Computed values

Substitutional Mo on the Al site in sapphire (alumina) (1×10^20 uncharged defects per cm³, each with 3 unpaired electrons, mean over directions) was studied in PBEsol (partly with r²SCAN force constants) + T-matrix and Boltzmann transport (remark: the same calculation in r2SCAN missed its lab check; leaves out scattering by the defect's spin or reorientation), where its kL (T = 300 K, boundary scattering length 20 nm) equals 10.8 W/mK, its kL (T = 300 K, boundary scattering length 100 nm) equals 16.6 W/mK and its kL (T = 300 K, boundary scattering length 1000 nm) equals 23.8 W/mK.
vapor-phase SiH2 insertion into a bond of RhH(CO)4 producing Rh(SiH3)(CO)4 was studied in PW6B95-D3(BJ)//ωB97X-D3(BJ) (remark: the same calculation in ωB97M-V missed its lab check on activation energies; a lower saddle may exist), where its enthalpy of the singlet transition state for step 2 of 2 relative to the separated reactants at 298 K equals -81.4 kJ/mol.
the gas-phase dissociation SiH2(AsH3)⁺ (rearranged) → SiH2⁺ + AsH3 was studied in ωB97M-V//ωB97X-D3(BJ) (remark: not checked against measurements), where its energy change on dissociation at 0 K equals 2.66 eV.
Within PBEsol ΔSCF on r²SCAN+rVV10 geometries, a C atom (bonded to 2 C and O) of intact adsorbed hexafluoroacetylacetone (enol) on hydroxyl-covered monoclinic ZrO2(-111) with a bridging OH density of 4.5 × 10¹⁴ cm⁻² (surface coverage 0.75 nm⁻²) (remark: not checked against measurements; at best metastable, as a reacted form is lower; a bond of the surface opens) is found to have a XPS chemical shift of C 1s referenced to C bound to O and 2 C in gaseous Hhfac, with bond lengths to heavy atoms of 1.23, 1.43 and 1.54 Å of -2.49 eV.